CH3 adsorbed on Rh(111) precovered with 1.9 (EtCp) per nm², 1.57 nm² cell by RPBE//rev-vdW-DF2 (remark: the same calculation in rev-vdW-DF2 missed its lab check on clean surfaces; the clean surface's cell may differ in width) -> change in adsorption energy from the clean surface (positive if weaker) 0.14 eV
Al(CH3CH(CH2)CH3)3 adsorbed on Al/Ni-terminated NiAl(110) precovered with 1.2 iPr-dad per nm², 1.64 nm² cell, iPr-dad: 1,4-diisopropyl-1,4-diazabutadiene by RPBE//rev-vdW-DF2 (remark: the same calculation in rev-vdW-DF2 missed its lab check on clean surfaces; an adsorbed state may be short-lived; it binds differently on the clean surface) -> change in adsorption energy from the clean surface (positive if weaker) 0.72 eV
single O atom on the Ru(10-15) surface bearing 2.4 MeC(NMe)2 per nm², 1.69 nm² cell, Me-amd: N,N'-dimethylacetamidinate by optB88-vdW//rev-vdW-DF2 (remark: the same calculation in rev-vdW-DF2 missed its lab check on clean surfaces; the clean surface's cell may differ in width) -> change in adsorption energy from the clean surface (positive if weaker) 0.26 eV